r2SCAN meta-GGA predicts that Ba3ZrTi2O9 in P4/mmm (applied [100]–[001] shear of +3%) (remark: doubtful) has a direction-averaged hole mass mh (harmonic mean) of 1.334 m_0.
GGA-PBEsol gives Pb2ZrSnO6 in Amm2 (-2.25% biaxial strain parallel to (100), zero out-of-plane strain) a direction-averaged hole mass mh (harmonic mean) of 0.545 m_0 and an average of the two in-plane principal stresses (tension taken as positive) of -9.070 GPa.